Task: estimate the scalar-relativistic LDA result for the isolated neutral Ar–Au diatomic system (lowest electronic state found, relative to the separate atoms) (remark: not checked against measurements).
Answer: interaction energy (0.3 Å apart) 8211.4 eV, interaction energy (0.35 Å apart) 5522.1 eV, interaction energy (0.4 Å apart) 3824.0 eV, interaction energy (0.45 Å apart) 2705.9 eV, interaction energy (0.5 Å apart) 1961.2 eV and interaction energy (0.6 Å apart) 1101.0 eV

Task: estimate the binary-encounter-Bethe (BEB) theory on Hartree-Fock orbitals with an ωB97M-V threshold result for gaseous Rh(O)H2 (name: dihydridooxorhodium) (remark: not checked against measurements; Hartree-Fock's electronic state may differ from DFT's).
Answer: electron-impact ionization rate coefficient (Maxwellian electrons, kT = 2 eV) 1.2e-16 m³/s, electron-impact ionization rate coefficient (Maxwellian electrons, kT = 3 eV) 1.1e-15 m³/s, electron-impact ionization rate coefficient (Maxwellian electrons, kT = 5 eV) 7.9e-15 m³/s and electron-impact ionization rate coefficient (Maxwellian electrons, kT = 10 eV) 4.4e-14 m³/s

Task: estimate the r2SCAN result for an O atom (bonded to 1 Ga and 2 Zn; 2.77 Å from the defect) at an O vacancy (charge +2; the missing O was bonded to 1 In, 1 Ga and 1 Zn; nearest metals Zn at 2.0 Å, In at 2.3 Å, Ga at 2.5 Å, Zn at 3.1 Å and In at 3.3 Å) in amorphous InGaZnO4 (cooled at 270 K/ps) (remark: not checked against measurements; a learned potential made the glass; without the cell's charged background, about 0.2 eV higher per unit of positive charge; with the core hole its sign may differ).
Answer: initial-state O 1s binding-energy shift (relative to its element's mean in the defect-free film) 0.00 eV and initial-state O 1s binding-energy shift (relative to the same atom without the defect) 0.16 eV

Task: estimate the RPBE on rescaled rev-vdW-DF2 geometries result for substitutional Ta on one Si site 3.1 Å below the Si-terminated C54-TiSi₂(111) surface (axes a < b < c) (remark: the same calculation in rev-vdW-DF2 missed its lab check on pure metals; the clean surface is partly reconstructed).
Answer: substitution energy (Ta taken from solid Ta, Si returned to solid Si) 0.94 eV and segregation energy (from the like site 4.4 Å deep, negative if this site is favored) -0.55 eV